DFT results

At the r2SCAN meta-GGA level, LiAg3Br4 [I-42m, no. 121] shows a r2SCAN Eg w/o SOC of 2.20 eV.

According to r2SCAN meta-GGA, AcZn3N3 [P63/m, no. 176] has a r2SCAN Eg w/o SOC of 0.78 eV.

According to r2SCAN meta-GGA, C2H16N2Na4O16P4Zn [P-1, no. 2] has a r2SCAN Eg w/o SOC of 5.54 eV.

According to r2SCAN meta-GGA, Sr3Al2As4 [C2/c] has a r2SCAN Eg w/o SOC of 1.52 eV.

According to r2SCAN meta-GGA, Ca7SnN6 [Ibam, no. 72] has a r2SCAN Eg w/o SOC of 1.57 eV.

According to r2SCAN meta-GGA, K2NaIrBr6 [R-3, no. 148] has a r2SCAN Eg w/o SOC of 1.86 eV.

According to r2SCAN meta-GGA, NaBiCd2Cl8 [P2/m, no. 10] has a r2SCAN Eg w/o SOC of 3.48 eV.

At the r2SCAN meta-GGA level, ordered In0.5Al0.5Te [I4/mcm, no. 140] shows a r2SCAN Eg w/o SOC of 0.08 eV.

At the r2SCAN meta-GGA level, ordered Na0.5Li0.5Cl [P4/mmm, no. 123] shows a r2SCAN Eg w/o SOC of 6.40 eV.

According to r2SCAN meta-GGA, AgZn3GaS5 [P1, no. 1] has a r2SCAN Eg w/o SOC of 2.17 eV.

According to r2SCAN meta-GGA, Fr2KGa9 [I-4m2, no. 119] has a r2SCAN Eg w/o SOC of 0.34 eV.

At the r2SCAN meta-GGA level, Nb2Sb2S7 [Imm2, no. 44] shows a r2SCAN Eg w/o SOC of 0.51 eV.